B2 LuPd, on the r2SCAN structure; RPA; E_form -0.9 eV per atom